First-principles data

DFT (r2SCAN) gives TaMo2S6 (P3m1) a ΔEf of -1.03 eV per atom.
PBEsol, for the best-conducting or the mean polarisation predicts that NaCaPt₂P₂ (P6̄m2, hexagonal) (wavelength: 633, thickness: 10) has a lowest plasmon energy (best-conducting or mean polarization) of 15.85 eV.
hybrid DFT (HSE06) gives Be(CN)₂ (P4̄3m, cubic) a calculated Eg^dir of 8.04 eV.
DFT (r2SCAN) predicts that Dy₃AgGeS₇ (P6₃, hexagonal) has a highest piezoelectric coupling k² for thickness-longitudinal vibration of 19.4 %, a maximum longitudinal piezoelectric coefficient d33 of 48.6 pC/N, a maximum longitudinal piezoelectric constant e33 of 1.67 C/m², a maximum e31,f of 1.48 C/m², a piezoelectric voltage coefficient g33 along the direction of its maximum of 206.7 mV m/N and a largest ratio of the squared effective piezoelectric coefficient e31,f to the absolute permittivity of 12.0 GPa.